Task: estimate the DFT-PBEsol result for Mg2AgAu3Zn10 (Cm).
Answer: formation energy from the elements -0.16 eV/atom

Q: What does MACE-MPA-0 (machine-learned potential) give for LaPtGaO6 (P312)?
A: The formation energy from the elements is -1.76 eV/atom.

Task: estimate the MACE-MPA-0 (machine-learned potential) result for Co12PdRu3 (P-6m2).
Answer: formation energy from the elements 0.13 eV/atom

Q: What does PET-OMat-S (machine-learned potential) give for Ca2Ni4AgP3 (P-4m2)?
A: The formation energy from the elements is -0.63 eV/atom.

Task: estimate the DFT-HSE06 result for GeSi4C (P3m1) (remark: doubtful: it includes the strain energy of another functional's geometry).
Answer: formation energy from the elements 0.43 eV/atom

Q: What does DFT-PBEsol give for Sc2BiSb (P-6m2)?
A: The formation energy from the elements is -0.85 eV/atom.

Q: What does DFT-r2SCAN give for FeZn2InN (P4/mmm) (remark: not the ground state; doubtful: the cell isn't fully relaxed)?
A: The formation energy from the elements is 0.32 eV/atom.

Q: What does DFT-r2SCAN give for NbAg5 (P4/mmm)?
A: The formation energy from the elements is 0.11 eV/atom.

Q: What does rev-vdW-DF2 give for CaPbTl2Se2I2 (R3m)?
A: The formation energy from the elements is -1.04 eV/atom.

Task: estimate the HSE06+D3(BJ) result for ordered VSe1.75S0.25 (P3m1) (FM spin arrangement) (remark: doubtful: it includes the strain energy of another functional's geometry).
Answer: formation energy from the elements -0.86 eV/atom

Task: estimate the DFT-r2SCAN result for Hf2Rh4NiPd (Cmmm) (remark: doubtful: it includes the strain energy of another functional's geometry).
Answer: formation energy from the elements -0.75 eV/atom

In the lab, PdTe (kotulskite, P63/mmc) shows a formation enthalpy of -37.7 kJ/mol, or -0.195 eV/atom (298.15 K).
Task: estimate the MS2 result for PdTe (Fm-3m).
Answer: formation energy from the elements -0.33 eV/atom

Task: estimate the revTPSS result for Zr6FeAl2 (P-62m) (remark: doubtful: it includes the strain energy of another functional's geometry).
Answer: formation energy from the elements -0.31 eV/atom

Q: What does MACE-MPA-0 (machine-learned potential) give for Ba4PtSI2 (P2/m)?
A: The formation energy from the elements is -1.48 eV/atom.

Task: estimate the vdW-DF-cx result for Mg2AgAlTe4 (I-42m) (remark: doubtful: it includes the strain energy of another functional's geometry).
Answer: formation energy from the elements -0.55 eV/atom

Task: estimate the vdW-DF2 result for Sr2HfBiO6 (P21/c) (remark: doubtful: it includes the strain energy of another functional's geometry).
Answer: formation energy from the elements -2.86 eV/atom

Q: What does RPA@PBEsol give for PdNi2Sn (P4/mmm) (remark: doubtful: it includes the strain energy of another functional's geometry)?
A: The formation energy from the elements is -0.30 eV/atom.

Q: What does DFT (LDA) give for BaSbO3 (C2/m) (remark: doubtful: it includes the strain energy of another functional's geometry)?
A: The formation energy from the elements is -2.36 eV/atom.

Q: What does DFT-r2SCAN give for Y4SeS4 (C2/m)?
A: The formation energy from the elements is -2.32 eV/atom.

Task: estimate the r2SCAN+rVV10 result for SrNiSn2Ge (I4mm).
Answer: formation energy from the elements -0.48 eV/atom

Q: What does MACE-MPA-0 (machine-learned potential) give for Ni4Si (P4/nmm)?
A: The formation energy from the elements is -0.21 eV/atom.

Measurements on WN (δ, WC-type, P-6m2) find a formation enthalpy of -24.5 kJ/mol (298 K).
Task: estimate the PET-OMAD-S (machine-learned potential) result for WN (P63mc).
Answer: formation energy from the elements -0.24 eV/atom

As measured, WSi2 (tetragonal, I4/mmm) has a formation enthalpy of -91.5 kJ/mol, or -0.316 eV/atom.
Q: What does DFT (LDA) give for WSi2 (Pnma)?
A: The formation energy from the elements is -0.42 eV/atom.

Q: What does MACE-MPA-0 (machine-learned potential) give for Y3CuO6 (P-1)?
A: The formation energy from the elements is -2.93 eV/atom.